conversion of surface-bound HCOOH to surface-bound CHOH and one O adatom on Ru(101̄5) with acac preadsorbed at an areal density of 1.8 nm⁻², 1.69 nm² cell, acac: acetylacetonate / rev-vdW-DF2 (remark: this method missed its lab check on clean surfaces' barriers; the barrier may be far too high, as the path may not begin at the reactant's lowest pose; the barrier may be too low, as DFT didn't follow the whole path) / activation barrier from the adsorbed reactant 0.81 eV / reverse activation barrier from the separately adsorbed products 1.46 eV
dissociation step *CCCH₂CH₂CH(O)CO → *CCCH₂CH₂CHO + *CO on the (100) facet of Ir / optB88-vdW//rev-vdW-DF2 (remark: the same calculation in rev-vdW-DF2 missed its lab check) / activation barrier from the adsorbed reactant 0.55 eV